{"formula": "Cd4ZnHgSe6", "sg": "P1", "xc": "MS2", "remark": "doubtful: it includes the strain energy of another functional's geometry", "Cd₂HgSe₃–Cd₂ZnSe₃ mixing energy (Cc endmembers as reference) [meV per atom]": 3.215}